Computed values

NiAs-type barium monoxide, initial structure: P63/mmc | r2SCAN | energy relative to the rocksalt structure 15.06 meV/atom